Compound	Symmetry	System	Method	Remark	Sc 2p core-level binding energy shift relative to substitutional Sc on the Hf site in charge state -1 [eV]	Initial-state contribution to the Sc 2p core-level shift relative to substitutional Sc on the Hf site in charge state -1 [eV]	Final-state contribution to the Sc 2p core-level shift relative to Sc on the Hf site in charge state -1 [eV]
monoclinic HfO2	P21/c	Sc on Hf's site next to a vacancy of O, charge +1, on the O site with 3 Hf at 2.04 to 2.14 Å, atom: Sc with 6 O at 2.05 to 2.24 Å, part of the defect	r2SCAN ΔSCF	such values missed their lab check, which had only other elements	0.52	0.56	-0.04